In on Si's site in 3C-SiC [F-43m] (charge -1, no free-carrier scattering, 1e20 defects/cm³) was studied in r2SCAN + T-matrix and Boltzmann transport (remark: this method missed its lab check on dopants that give free carriers; the defect's scattering is probably a little low; may not be converged in the phonon mesh), where its thermal conductivity (lattice part, 200 K) equals 277 W m-1 K-1, its thermal conductivity (lattice part, 400 K) equals 170 W m-1 K-1 and its thermal conductivity (lattice part, 600 K) equals 123 W m-1 K-1.